- Mg6SeSTe4 in Cm: HSEsol (remark: doubtful: it includes the strain energy of another functional's geometry) energy of mixing from Mg3SeTe2 and Mg3STe2 in the C2/m structure 0.845 meV/atom